Relaxed structures from a DFT study of the aqueous cleavage of the Mo-O bond of MoO2(OH)-OMoO2OH (a cluster model of MoO3) by HF; 1 further explicit water

They can include metastable forms and fragments. Learned potentials proposed many of the starting structures.

The reactants' complex (1 F, 5 H, 2 Mo and 8 O atoms, singlet), relaxed in B3LYP-D4 in a continuum of water:
16
pbc="F F F"
O -1.866 0.445 -2.704
Mo -1.65 1.16 -1.181
O -2.532 2.606 -1.149
O -2.274 -0.053 0.114
O 0.166 1.561 -0.928
Mo 1.815 0.71 -0.607
O 1.728 -0.891 -1.181
O 3.056 1.524 -1.433
O 2.212 0.715 1.202
F 0.973 -1.223 2.497
O -0.315 -2.004 0.633
H -2.729 0.276 0.911
H 1.806 -0.001 1.77
H 0.394 -1.576 1.705
H 0.278 -1.87 -0.133
H -1.06 -1.378 0.483

The products' complex (1 F, 5 H, 2 Mo and 8 O atoms, singlet), relaxed in B3LYP-D4 in a continuum of water:
16
pbc="F F F"
O -3.348 1.833 -0.855
Mo -2.011 0.869 -0.46
O -0.609 1.868 -0.327
O -1.77 -0.388 -1.8
O -2.337 0.018 1.152
Mo 1.053 -1.861 0.508
O 0.333 -1.851 -1.06
O -0.16 -1.439 1.66
O 2.294 -0.636 0.548
F 1.781 -3.556 0.901
O 1.896 1.822 0.193
H -0.971 -0.979 -1.67
H 0.898 1.87 -0.031
H -1.567 -0.53 1.488
H 2.394 2.143 -0.583
H 2.124 0.817 0.335

An intermediate (1 F, 5 H, 2 Mo and 8 O atoms, singlet), relaxed in B3LYP-D4 in a continuum of water:
16
pbc="F F F"
O 3.074 -1.313 1.197
Mo 1.726 -0.292 1.034
O 2.163 1.063 0.087
O 1.118 0.319 2.698
O 0.398 -1.189 0.13
Mo -1.217 -0.974 -0.931
O -0.899 -2.144 -2.116
O -2.33 -1.717 0.111
O 0.146 0.588 -1.983
F -2.424 0.124 -1.932
O -1.459 0.935 0.453
H 1.315 -0.181 3.511
H -0.319 1.337 -2.391
H 0.877 0.973 -1.459
H -0.907 1.694 0.202
H -1.262 0.774 1.391

An intermediate (1 F, 5 H, 2 Mo and 8 O atoms, singlet), relaxed in B3LYP-D4 in a continuum of water:
16
pbc="F F F"
O 2.457 -1.081 -2.544
Mo 1.129 -0.615 -1.597
O -0.185 -1.638 -1.93
O 0.686 1.13 -2.038
O 1.506 -0.759 0.263
Mo -0.124 -0.789 2.142
O -0.971 -0.787 3.616
O -0.853 -2.013 1.229
O -0.505 0.885 1.457
F 1.597 -1.224 2.82
O -1.641 1.599 -0.857
H -0.222 1.421 -1.724
H -0.92 1.091 0.568
H 2.432 -0.729 0.565
H -2.027 2.489 -0.801
H -2.359 1.022 -1.168

The products' complex (1 F, 5 H, 2 Mo and 8 O atoms, singlet), relaxed in B3LYP-D4 in a continuum of water:
16
pbc="F F F"
O 0.649 -1.53 1.43
Mo -1.138 -1.428 0.784
O -2.182 -2.428 1.681
O -1.234 -1.927 -0.984
O -1.621 0.193 0.952
Mo 1.115 2.131 0.53
O 2.395 3.217 0.32
O 0.778 1.436 -0.982
O 1.693 0.853 1.715
F -0.371 3.091 1.148
O -0.814 -0.089 -2.728
H -1.077 -1.225 -1.719
H -0.3 -0.398 -3.491
H 1.36 -0.098 1.647
H 0.962 -2.304 1.931
H -0.214 0.508 -2.234
